Calculated properties

Compound & Symmetry & Case & Theory & Remark & E_surf [J/m^2] \\
\hline
tetragonal KAg₂PSe₄ & I4̄2m, #121 & (100) face, 13.7 Å film & HISS & doubtful: it includes the strain energy of another functional's geometry & 0.2 \\
tetragonal HfZrNb₂Sn₂ & I4mm, #107 & (100) face, 6.0 Å film & r2SCAN & - & 2.0 \\
hexagonal Mg₂RuGa & P6₃/mmc, #194 & (101̄0) face, 7.5 Å film & HSE06 & doubtful: it includes the strain energy of another functional's geometry & 1.5 \\
cubic Ba₂SrSeO₆ & Fm3̄m, #225 & (110) face, 11.8 Å film & BLYP & doubtful: it includes the strain energy of another functional's geometry & 1.0 \\
TaZn3 & P63/mmc & (0001) surface, 11.1 Å film & optB86b-vdW & doubtful: it includes the strain energy of another functional's geometry & 2.0 \\
UCuPO & P4/nmm & (100) surface, 3.7 Å film & LDA+U & doubtful: it includes the strain energy of another functional's geometry & 1.5 \\
hexagonal Ti₄Al₃ & P6₃/m, #176 & (0001) face, 11.2 Å film & SG4 & doubtful: it includes the strain energy of another functional's geometry & 2.0 \\
GaAl3BAs5 & R3m & (11-20) surface, 5.8 Å film & MS-PBEl & doubtful: it includes the strain energy of another functional's geometry & 0.6 \\